Simulation summary

At the HSE level, a defect pair of Li replacing Al and Y replacing Al in aluminium nitride (charge -1, spin 1/2, about Cs symmetry, nucleus: Al with 4 N at 1.84 to 1.91 Å, 1.84 Å from the atom with the most spin, mean of 2 alike) (remark: the isotropic part lacks core polarization) shows a principal ²⁷Al hyperfine coupling of smallest magnitude of -23.9 MHz, an intermediate-magnitude principal value of the ²⁷Al hyperfine tensor of -26.3 MHz and a principal ²⁷Al hyperfine coupling of largest magnitude of -26.7 MHz.
At the HSE level, a defect pair of C replacing O and Ga replacing Al in sapphire (aluminum(III) oxide) (charge 0, spin 1, about C1 symmetry, nucleus: Al with 5 O at 1.85 to 1.99 Å and 1 C at 1.94 Å, 1.94 Å from the atom with the most spin) (remark: the isotropic part lacks core polarization) shows a principal ²⁷Al hyperfine coupling of smallest magnitude of 4.44 MHz, an intermediate-magnitude principal value of the ²⁷Al hyperfine tensor of 5.11 MHz and a principal ²⁷Al hyperfine coupling of largest magnitude of 17.3 MHz.